{"formula": "GaP(1 1 0) surface", "case": "film thickness 9.7 Å", "xc": "r2SCAN", "average distance from each atom to its closest neighbor [Å]": 2.337, "slab thickness between the outermost nuclei [Å]": 8.092, "smallest interatomic separation [Å]": 2.315}
{"formula": "InGa₃P₄", "sg": "R3m, no. 160", "xc": "PBE0@PBE", "theoretical maximum gap around the Fermi energy [eV]": 2.352, "theoretical occupied-unoccupied gap [eV]": 2.352}
{"formula": "PbSe", "sg": "Cmcm", "case": "sheet, 1 layer", "xc": "HSE06@PBE", "ionization potential [eV]": 4.74}
{"formula": "tetragonal YOCl", "sg": "P4/nmm", "case": "neutral Cl vacancy, 24-atom cell", "xc": "HSE06@PBE", "remark": "doubtful", "net spin magnetization integrated over the cell [Bohr magnetons]": 1}
{"formula": "LaYC₂I₂", "sg": "Cm, no. 8", "case": "2D sheet, thickness 1 layer", "xc": "PBE+D3(BJ)", "cleaving energy [J m⁻²]": 0.26}
{"formula": "GeC7", "sg": "P-43m", "case": "Ca substituting for Ge, 1 in 8", "xc": "r2SCAN", "remark": "doubtful: it includes the strain energy of another functional's geometry", "energy of substitution [eV]": 8.63}
{"formula": "W₂MoTe₂SSe₃", "case": "2D sheet", "xc": "PBE", "alloy formation energy referenced to the corresponding W₂MoS₃Se₃ and W₂MoTe₃Se₃ sheets [meV/atom]": 0.589}
{"formula": "ZrTiS₂Se₂", "sg": "Pm, no. 6", "xc": "PBE", "remark": "doubtful: it includes the strain energy of another functional's geometry", "enthalpy of formation [eV/atom]": -1.29}
{"formula": "Sc₂O₃(10-11) surface", "sg": "R-3c, no. 167", "case": "film thickness 8.8 Å", "xc": "PBEsol", "ionization potential [eV]": 5.68}
{"formula": "chalcopyrite CdGeAs₂(1 1 0) surface", "sg": "I-42d, no. 122", "case": "film thickness 12.6 Å", "xc": "r2SCAN", "ionization potential [eV]": 5.21}
{"formula": "W₆C₅(0 1 0) surface", "sg": "C2/m, no. 12", "case": "film thickness 9.1 Å", "xc": "PBEsol", "surface formation energy [J m⁻²]": 3.08}
{"formula": "RuCuAl₂(1 1 0) surface", "sg": "Cmme, no. 67", "case": "film thickness 4.3 Å", "xc": "PBE", "density of electronic states g(E) within roughly 0.2 eV on either side of the Fermi level [states/eV per atom]": 0.521}
{"formula": "α-GeTe", "sg": "R3m", "case": "neutral Te-on-Ge antisite, 32-atom cell, Te-rich", "xc": "PBE", "remark": "doubtful: it includes the strain energy of another functional's geometry", "formation energy E_f [eV]": 0.65}
{"formula": "HfZrSe₃Te", "sg": "P3m1, no. 156", "xc": "revTPSS", "density of electronic states g(E) within roughly 0.4 eV on either side of the Fermi level [states/eV per atom]": 0.186}
{"formula": "YAlO₃(11-20) surface", "sg": "R-3c, no. 167", "case": "film thickness 7.9 Å", "xc": "PBE", "ionization potential [eV]": 6.59}
{"formula": "SnSiO₄(0 1 0) surface", "sg": "Cmmm, no. 65", "case": "film thickness 9.8 Å", "xc": "r2SCAN+rVV10", "ionization potential [eV]": 7.33}